1. (001) face of bare monoclinic ZrO2, ordered monolayer of the amine C4H11N (R-NH2 → RNH2*, R = butyl), packing density 3.73 molecules/nm², 1 per supercell: rev-vdW-DF2 (remark: not checked against measurements; the surface may rebuild to a lower form) grafting energy per molecule from the vapour onto the ungrafted surface (favourable when negative) -1.68 eV, areal reaction energy ΔE/A (uncoated surface and gas as reference, ΔE < 0 favorable) -6.3 eV/nm²
2. bare tetragonal SrTiO3(001), TiO2-ended, ordered monolayer of the thiol C18H38S (R-SH → RS* + H*, R = octadecyl, H* on a surface anion), packing density 4.95 molecules/nm², 3 per supercell: r2SCAN+rVV10 on rev-vdW-DF2 geometries (remark: not checked against measurements; protons moved, so the layer isn't quite the equation's product) grafting energy per molecule from the vapour onto the ungrafted surface (favourable when negative) -2.70 eV
3. clean rhodium (111) surface, ordered monolayer of the amine C4H11N (R-NH2 → RNH2*, R = butyl), packing density 4.6 molecules/nm², 2 per supercell: r2SCAN+rVV10 on rev-vdW-DF2 geometries (remark: not checked against measurements) grafting energy per molecule from the vapour onto the ungrafted surface (favourable when negative) -1.39 eV, substrate work function before coating 5.25 eV
4. clean aluminum (111) surface, ordered monolayer of the phosphonic acid C11H23O3P (R-PO(OH)2 → RPO3H* + ½ H2, R = undec-10-enyl), packing density 3.63 molecules/nm², 1 per supercell: optB88-vdW on rev-vdW-DF2 geometries (remark: not checked against measurements; a thicker slab binds a little more weakly) grafting energy per molecule from the vapour onto the ungrafted surface (favourable when negative) -3.86 eV
5. clean rutile TiO2(110), ordered monolayer of the thiol C6H5F9S (R-SH → RS* + H*, R = 1H,1H,2H,2H-perfluorohexyl, H* on a surface anion), packing density 2.61 molecules/nm², 1 per supercell: rev-vdW-DF2 (remark: not checked against measurements; sensitive to the slab's thickness) grafting energy per molecule from the vapour onto the ungrafted surface (favourable when negative) -1.27 eV, areal reaction energy ΔE/A (uncoated surface and gas as reference, ΔE < 0 favorable) -3.3 eV/nm²
6. pristine (1-102) face of the α polymorph of Al2O3, ordered monolayer of the amine C12H27N (R-NH2 → RNH2*, R = dodecyl), packing density 4.11 molecules/nm², 1 per supercell: BEEF-vdW on rev-vdW-DF2 geometries (remark: not checked against measurements) grafting energy per molecule from the vapour onto the ungrafted surface (favourable when negative) -2.05 eV
7. pristine (10-10) face of GaN, ordered monolayer of C6H6O (R-OH → RO* + H*, R = phenyl, H* on a surface anion), packing density 3.04 molecules/nm², 1 per supercell: rev-vdW-DF2 (remark: not checked against measurements) grafting energy per molecule from the vapour onto the ungrafted surface (favourable when negative) -3.16 eV, areal reaction energy ΔE/A (uncoated surface and gas as reference, ΔE < 0 favorable) -9.6 eV/nm²
8. clean iridium (111) surface, ordered monolayer of the phosphonic acid C11H26NO3P (R-PO(OH)2 → RPO3H* + ½ H2, R = 11-aminoundecyl), packing density 3.93 molecules/nm², 1 per supercell: optB88-vdW on rev-vdW-DF2 geometries (remark: not checked against measurements; a thicker slab probably binds a little more strongly) grafting energy per molecule from the vapour onto the ungrafted surface (favourable when negative) -2.72 eV
9. clean nickel (111) surface, ordered monolayer of the thiol C12H23F3S (R-SH → RS* + ½ H2, R = 12,12,12-trifluorododecyl), packing density 4.81 molecules/nm², 1 per supercell: optB88-vdW on rev-vdW-DF2 geometries (remark: not checked against measurements) grafting energy per molecule from the vapour onto the ungrafted surface (favourable when negative) -3.03 eV
10. pristine (110) face of RuAl, ordered monolayer of the carboxylic acid C12H22O2 (R-COOH → RCOO* + ½ H2, R = undec-10-enyl), packing density 3.99 molecules/nm², 1 per supercell: r2SCAN+rVV10 on rev-vdW-DF2 geometries (remark: not checked against measurements; r2SCAN+rVV10's magnetism here may be an artefact) grafting energy per molecule from the vapour onto the ungrafted surface (favourable when negative) -2.19 eV, substrate work function before coating 4.80 eV
11. pristine (110) face of NiAl, ordered monolayer of the amine C6H7N (R-NH2 → RNH2*, R = phenyl), packing density 4.33 molecules/nm², 2 per supercell: optB88-vdW on rev-vdW-DF2 geometries (remark: not checked against measurements) grafting energy per molecule from the vapour onto the ungrafted surface (favourable when negative) -1.05 eV